Simulation summary

GaSb (F-43m) with C on 6.25% of the Ga sites (1.1×10²¹ cm⁻³), periodic array of neutral dopants, at the undoped r2SCAN+rVV10 lattice
functional: DFT-r2SCAN
remark: not checked against measurements
theoretical change in the band gap from the dopants' lattice strain alone: 0.190 eV